DFT results

NaMgZnBO3Br2 (space group R3)
functional: mBEEF
cell volume per atom: 21.3 A^3/atom